Computed values

When a Ta atom (bonded to 1 C at 1.95 Å and 4 N at 2.05 to 2.70 Å; bonded to the added C; 0.3 Å outside the electrode's outer plane) at C on O's site (2.2 Å into the monoclinic HfO2(001) from the electrode's outer plane) in a stack of monoclinic HfO2(001) between TaN(001) electrodes is calculated with r²SCAN ΔSCF (remark: atoms' shifts narrowly missed their lab check; one small model of the interface; the stack has a lower, rebuilt form), the Ta 4f binding-energy shift from gaseous TaF5 (Fermi-level reference for the solid, vacuum-level reference for the gas) is -12.03 eV and the Ta 4f core-electron binding energy (CEBE) minus its mean inside the electrode without the defect is -0.09 eV.
We ran PBEsol ΔSCF on r²SCAN geometries on a Ta atom (bonded to 6 N at 2.13 to 2.30 Å; 4.4 Å into the electrode from the electrode's outer plane) in a stack of amorphous Al2O3 between TaN(001) electrodes (remark: atoms' shifts narrowly missed their lab check; one small model of the interface; the stack has a lower, rebuilt form) and found that its Ta 4f binding-energy shift from gaseous TaF5 (Fermi-level reference for the solid, vacuum-level reference for the gas) is -11.36 eV, its Ta 4f BE shift vs. the electrode-interior average is -0.02 eV, its initial-state ΔBE(Ta 4f) vs. mean line in the electrode interior is -0.02 eV and its final-state relaxation contribution to the Ta 4f binding-energy shift with respect to the average line inside the electrode is 0.00 eV.
When a Ta atom (bonded to 1 N at 1.88 Å and 4 O at 1.90 to 2.04 Å; bonded to the added N; 3.8 Å into the amorphous Ta2O5 from the electrode's outer plane) at N on O's site (2.0 Å into the amorphous Ta2O5 from the electrode's outer plane) in a stack of amorphous Ta2O5 between TiN(001) electrodes with 5.2 more O per nm² is calculated with PBEsol ΔSCF on r²SCAN geometries (remark: atoms' shifts narrowly missed their lab check; one small model of the interface; the oxide's binding energies are probably too high), the Ta 4f binding-energy shift from gaseous TaF5 (Fermi-level reference for the solid, vacuum-level reference for the gas) is -10.57 eV.